## CsLi2I3 (space group #115)
r2SCAN+SOC results
calculated minimum vertical band gap: 4.437 eV

## MgSc2Ru (space group #123)
HSE12s results
V/N: 20.2 Å³/atom

## IrBiS (space group P213), -3.6% uniaxial strain along [001], other dimensions held
PET-OMat-S (machine-learned potential) results
E_strain: 20.82 meV atom⁻¹
tension-positive uniaxial stress: -9.552 GPa

## Zn2In2As2SeS (space group Pm), +1.12% shear strain between [100] and [010]
PBE0 results
strong-absorption onset (α = 10 μm⁻¹): 3.197 eV
reflectance at 589 nm: 24.28 %
n at 589 nm: 2.938
k at 589 nm: 0.112
n at 193 nm: 2.476
k at 193 nm: 2.539

## Mg6SnO8 (space group #225), -1.5% (001) biaxial strain
MS0 results
electron band mass: 0.36 m_e

## 1T-NbS2 (space group #164)
rev-vdW-DF2 results
ΔEf: -1.19 eV atom⁻¹
observed: NbS2 (phase not stated): formation enthalpy -356 kJ/mol (298.15 K)

## Ti3Ir2NiAl2Si (space group Amm2)
SevenNet-l3i5 (machine-learned potential) results
remark: without LO-TO splitting
ω_max(Γ): 364 cm-1

## Bi3Se4 (space group #166), -3% (0001) biaxial strain
r2SCAN+D3(BJ) results
unit-cell edge length a: 4.192 angstrom
c: 39.55 angstrom
crystal density: 7.805 g cm⁻³
average nearest-neighbor distance ⟨dNN⟩: 2.885 angstrom
minimum distance from Bi to its nearest neighbors: 2.828 angstrom
first-shell Bi bond distance (max.): 3.161 angstrom
observed: unstrained Bi3Se4 (rhombohedral, related to tetradymite, R-3m): a = 4.23, c = 40.5 Å (hexagonal axes, electron diffraction)